First-principles data

formula  space group  case  theory  remark  formation energy per atom [eV per atom]
Tl2PdSe2  Immm  -  DFT-PBEsol  -  -0.33
HfTi2Fe3Ir3Ga3  Imm2  -  BEEF-vdW  doubtful: it includes the strain energy of another functional's geometry  -0.59
Sr2Ca3Ir2  C2/m  -  DFT-PBEsol  -  -0.19
Ga4AsBi3  R3m  -  PET-MAD-S 1.6 (machine-learned potential)  -  -0.08
C20H12As4S4  C2/c  -  r2SCAN+D3(BJ)  -  0.05
Fe5PtPdNi3  Amm2  -  DFT-HSE06  doubtful: it includes the strain energy of another functional's geometry  -0.26
In6PSb5  Pmm2  -  DFT-PBEsol  -  -0.08
Y4SnPTe2  Imma  C2/m order with 62% unlike pairs  DFT (LDA)  doubtful: it includes the strain energy of another functional's geometry  -1.28